low-density a-InGaZnO$_4$ (ρ = 4.75 g/cm³), O atom (neighbours Ga at 1.84 Å (which has 4 O), Zn at 1.88 Å (3 O), Ga at 1.98 Å (3 O); 3.1 Å from the defect) at an O vacancy (charge 0; the missing O was bonded to 1 Ga and 2 Zn; nearest metals Ga at 1.5 Å, Zn at 1.7 Å, Zn at 2.8 Å, In at 3.1 Å and Ga at 3.6 Å)
functional: r2SCAN with half a core hole
remark: such values missed their lab check; a learned potential made the glass
defect-induced shift of the same atom's O K-edge onset: -0.97 eV
change in oxygen K-edge X-ray absorption centroid energy from that of the same atom without the defect: -0.18 eV